First-principles data

Sm2USe5 (space group Pnma) / r2SCAN+rVV10 / U-site m_spin magnitude (incl. SOC, excl. 4f moments): 1.86 μ_B / net spin magnetisation M_spin of the non-4f electrons with SOC: 0.09 μB per formula unit